Computed values

With DFT (PBEsol), we obtain for the (0001) surface of beta-Si3N4 in P63/m (5.8 Å film) a surface formation energy of 2.77 J/m^2. Experimentally, Si3N4 (phase not stated) has a mean surface energy of 1.8 J/m² (clean powder surface). Calculations on the (11-20) surface of MgSiAs2 in P3m1 (4.0 Å film) with PBEsol+D3(BJ) (remark: doubtful: it includes the strain energy of another functional's geometry) yield a surface formation energy of 0.59 J/m^2. Calculations on the ordered In0.5Al0.5N (110) surface in No. 122 (film thickness 5.0 Å) with PBE+rVV10L (remark: doubtful: it includes the strain energy of another functional's geometry) yield a surface formation energy of 2.00 J/m^2. With DFT-LDA, we obtain for the 2H-AlP (11-20) surface (film thickness 13.5 Å) (remark: doubtful: it includes the strain energy of another functional's geometry) a surface formation energy of 1.00 J/m^2. With WC, we obtain for the NaCl-type AlAs (001) surface (film thickness 15.9 Å) (remark: doubtful: it includes the strain energy of another functional's geometry) a surface formation energy of 0.54 J/m^2. Calculations on the ordered MgS0.5Se0.5 (11-20) surface in No. 156 (film thickness 12.5 Å) with PW91 (remark: doubtful: it includes the strain energy of another functional's geometry) yield a surface formation energy of 0.45 J/m^2. With DFT-LDA, we obtain for the ordered In0.2Ga0.4Al0.4As (010) surface in No. 44 (film thickness 8.1 Å) a surface formation energy of 0.79 J/m^2. Calculations on the CsCl-type TmZn (110) surface (film thickness 4.9 Å) with DFT-LDA yield a surface formation energy of 1.12 J/m^2.